First-principles data

| formula | space group | system | theory | E_strain [meV per atom] | direction-averaged in-plane stress σ_ip (positive for tension) [GPa] |
|---|---|---|---|---|---|
| BaTiO3 | Amm2 | +1.5% biaxial strain in the (001) plane | SevenNet-l3i5 (machine-learned potential) | 5.330 | 4.082 |